Calculated properties

compound	system	method	remark	E_vac − E_VBM(bulk) on the side with the higher vacuum level [eV]	IP (bulk VBM, lower-vacuum-level side) [eV]
unsupported 6-cation-layer Hf0.5Zr0.5O2 (100) slab cleaved from the monoclinic P21/c phase	27 Å² in-plane cell with alternate Hf and Zr layers, 1 O replaced by 1 × 2 F at each of the two surfaces	r2SCAN+rVV10	the same calculation in HSE06 missed its lab check; the k-mesh can miss a band edge	9.09	8.98